r²SCAN+rVV10 shifted to the HSE06 gap predicts that In3ThCl7 (No. 8) has a refractive index at 589 nm nearly normal to the ab plane of 2.08, a refractive index at 589 nm in a direction 4° from the a axis of 2.10 and a n (E ∥ b, λ = 589 nm) of 2.24.

r²SCAN+rVV10 shifted to the HSE06 gap predicts that Cs3TbEr2Se6 (No. 12) has a refractive index at 589 nm normal to the ab plane of 2.36, a n (E ∥ b, λ = 589 nm) of 2.45 and a real part of the refractive index for E ∥ a at 589 nm of 2.45.

r²SCAN+U shifted to the HSE06 gap predicts that SrMoO3 (No. 72) has a real part of the refractive index for E ∥ a at 589 nm of 2.66, a n (E ∥ b, λ = 589 nm) of 2.58 and a refractive index at 589 nm for light polarized along c of 1.49.

r²SCAN+rVV10 shifted to the HSE06 gap gives Li3PaSn2Te6 (No. 12) a refractive index at 589 nm normal to the ab plane of 3.40, a real part of the refractive index for E ∥ a at 589 nm of 4.03 and a n (E ∥ b, λ = 589 nm) of 4.06.

r²SCAN shifted to the HSE06 gap predicts that CaOsF6 (R-3) has an ordinary index n_o at 589 nm (E ⊥ c) of 1.55 and a refractive index at 589 nm for light polarized along c of 1.59.

As measured, Pb2As2O7 (P-1) has a refractive index of 2.03 (at 589 nm). r²SCAN shifted to the HSE06 gap gives Pb2As2O7 (No. 12) a refractive index at 589 nm nearly normal to the ab plane of 1.95, a n (E ∥ b, λ = 589 nm) of 2.01 and a refractive index at 589 nm in a direction 8° from the a axis of 2.02.

r²SCAN+rVV10 shifted to the HSE06 gap predicts that CdZnTe2 (No. 8) has a n (E ∥ b, λ = 589 nm) of 3.06, an index of refraction for 589 nm light polarized perpendicular to the bc-plane of 3.06 and a refractive index at 589 nm for light polarized along c of 3.09.

r²SCAN shifted to the HSE06 gap gives Hf3Pt4Bi2Sb2 (No. 121) an ordinary index n_o at 589 nm (E ⊥ c) of 4.91 and a refractive index at 589 nm for light polarized along c of 5.20.

r²SCAN shifted to the HSE06 gap predicts that RuOF3 (No. 19) has a real part of the refractive index for E ∥ a at 589 nm of 2.48, a n (E ∥ b, λ = 589 nm) of 3.62 and a refractive index at 589 nm for light polarized along c of 2.66.

r²SCAN shifted to the HSE06 gap predicts that Ba2AgO2F (No. 166) has an ordinary index n_o at 589 nm (E ⊥ c) of 1.92 and a refractive index at 589 nm for light polarized along c of 1.88.

r²SCAN shifted to the HSE06 gap + SOC predicts that SrPb2US6 (No. 146) has an ordinary index n_o at 589 nm (E ⊥ c) of 3.28 and a refractive index at 589 nm for light polarized along c of 2.95.

r²SCAN+rVV10 shifted to the HSE06 gap predicts that CeAgCl6 (No. 12) has a refractive index at 589 nm in a direction 26° from the a axis of 2.00, a n (E ∥ b, λ = 589 nm) of 2.35 and a 589 nm refractive index for polarization 37° off the c-axis of 2.36.

r²SCAN+rVV10 shifted to the HSE06 gap predicts that C19H15OP (P-1) has a 589 nm refractive index for polarization 9° off the c-axis of 1.80, a refractive index at 589 nm in a direction 43° from the a axis of 1.96 and a n(589 nm) at 23° from the b axis of 2.01.

r²SCAN+rVV10 shifted to the HSE06 gap gives NaInGe2Cl8 (P-1) a refractive index at 589 nm in a direction 49° from the a axis of 1.93, a n(589 nm) at 24° from the b axis of 2.00 and a refractive index at 589 nm in a direction 43° from the a axis of 2.05.

r²SCAN shifted to the HSE06 gap predicts that Ag4CuF6 (P4/mnc) has an ordinary index n_o at 589 nm (E ⊥ c) of 1.84 and a refractive index at 589 nm for light polarized along c of 1.82.

r²SCAN+U shifted to the HSE06 gap predicts that Cs2KMo3F12 (No. 166) has an ordinary index n_o at 589 nm (E ⊥ c) of 1.55 and a refractive index at 589 nm for light polarized along c of 1.59.

r²SCAN shifted to the HSE06 gap + SOC predicts that CsRbTlSb (No. 44) has a real part of the refractive index for E ∥ a at 589 nm of 3.34, a n (E ∥ b, λ = 589 nm) of 2.13 and a refractive index at 589 nm for light polarized along c of 2.45.

r²SCAN shifted to the HSE06 gap + SOC predicts that PbAlCl5 (C2/c) has a n (E ∥ b, λ = 589 nm) of 1.81, a refractive index (589 nm, nearly ⊥ bc plane) of 1.81 and a 589 nm refractive index for polarization 3° off the c-axis of 2.02.

r²SCAN+rVV10 shifted to the HSE06 gap gives Ag2In2TeSe3 (No. 5) a refractive index (589 nm, nearly ⊥ bc plane) of 3.00, a n (E ∥ b, λ = 589 nm) of 3.07 and a 589 nm refractive index for polarization 6° off the c-axis of 3.09.

r²SCAN shifted to the HSE06 gap gives Th3AsN3 (R-3) an ordinary index n_o at 589 nm (E ⊥ c) of 3.02 and a refractive index at 589 nm for light polarized along c of 3.20.

r²SCAN shifted to the HSE06 gap gives LaAlGe2O7 (No. 14) a 589 nm refractive index for polarization 58° off the c-axis of 1.81, a refractive index at 589 nm in a direction 31° from the a axis of 1.81 and a n (E ∥ b, λ = 589 nm) of 1.85.

r²SCAN+rVV10 shifted to the HSE06 gap gives La6FeBr10 (No. 76) an ordinary index n_o at 589 nm (E ⊥ c) of 2.70 and a refractive index at 589 nm for light polarized along c of 2.88.

r²SCAN shifted to the HSE06 gap + SOC gives AgBiBr4 (P2/m) a refractive index at 589 nm in a direction 39° from the a axis of 2.41, a n (E ∥ b, λ = 589 nm) of 2.50 and a 589 nm refractive index for polarization 18° off the c-axis of 2.61.

r²SCAN+rVV10 shifted to the HSE06 gap predicts that Sn4SeS3 (Pmn21) has a real part of the refractive index for E ∥ a at 589 nm of 5.19, a n (E ∥ b, λ = 589 nm) of 3.78 and a refractive index at 589 nm for light polarized along c of 4.59.

r²SCAN+rVV10 shifted to the HSE06 gap gives Ag2SiSe3 (No. 9) a refractive index at 589 nm in a direction 9° from the a axis of 2.87, a refractive index at 589 nm nearly normal to the ab plane of 3.11 and a n (E ∥ b, λ = 589 nm) of 3.13.

r²SCAN+rVV10 shifted to the HSE06 gap predicts that TlAuPaTe3 (No. 11) has a refractive index at 589 nm in a direction 5° from the a axis of 3.61, a n(589 nm) at 6° from the b axis of 3.90 and a refractive index at 589 nm nearly normal to the ab plane of 4.23.

r²SCAN+rVV10 shifted to the HSE06 gap predicts that ZrHSeCl (R3m) has an ordinary index n_o at 589 nm (E ⊥ c) of 3.06 and a refractive index at 589 nm for light polarized along c of 2.60.

r²SCAN+rVV10 shifted to the HSE06 gap gives Rb4OI2 (I4/mmm) an ordinary index n_o at 589 nm (E ⊥ c) of 1.75 and a refractive index at 589 nm for light polarized along c of 1.77.

r²SCAN shifted to the HSE06 gap + SOC predicts that Bi2S3 (No. 166) has an ordinary index n_o at 589 nm (E ⊥ c) of 5.10 and a refractive index at 589 nm for light polarized along c of 4.32.

r²SCAN+U+rVV10 shifted to the HSE06 gap predicts that Rb2Mn3Br8 (No. 166) has an ordinary index n_o at 589 nm (E ⊥ c) of 1.81 and a refractive index at 589 nm for light polarized along c of 1.80.

r²SCAN+rVV10 shifted to the HSE06 gap gives C12H7LaN2O7 (No. 9) a 589 nm refractive index for polarization 12° off the c-axis of 1.63, a refractive index at 589 nm in a direction 33° from the a axis of 2.15 and a n (E ∥ b, λ = 589 nm) of 2.28.

r²SCAN shifted to the HSE06 gap gives Rb3LaSb2O8 (No. 164) an ordinary index n_o at 589 nm (E ⊥ c) of 1.74 and a refractive index at 589 nm for light polarized along c of 1.80.